{"formula": "zinc-blende indium phosphide", "case": "Ta substitutional on In, charge state +2", "xc": "DFT-r2SCAN", "mean QTAIM charge q(P) of 4 atoms 2.4 Å from the centre of the defect [e]": -0.95, "mean QTAIM charge q(In) of 12 atoms 4.2 Å from the centre of the defect [e]": 0.83}
{"formula": "zinc-blende GaP", "sg": "F-43m", "case": "vacancy of Ga next to interstitial H, charge -2, atom: P with 1 H at 1.42 Å and 3 Ga at 2.36 Å, 1.4 Å from the defect", "xc": "DFT-r2SCAN", "ground-state partial charge on phosphorus from Bader analysis [e]": -0.08, "change in P Bader charge relative to the perfect crystal [e]": 0.72}